{"formula": "C dangling bond back-bonded to three Si atoms near the interface of SiO2 on the polar (0001) and (000-1) faces of 4H-SiC", "case": "0.8 Å into the 4H-SiC from interface 2, the C face, (000-1), of 4H-SiC against SiO2, total charge +1, reaction: among the atoms of C-H + H in a bond of the channel, a step that breaks C-H and Si-H and forms C-H and C-Si", "xc": "r2SCAN + harmonic transition-state theory", "remark": "one path at one site in one model; a more direct path may be much lower; only H's modes are counted; no tunnelling; the same calculation in HSE06 missed its lab check", "factor by which the forward reaction is faster with hydrogen than with deuterium at 125 °C": 2.8, "factor by which the forward reaction is faster with hydrogen than with deuterium at 400 °C": 2.0}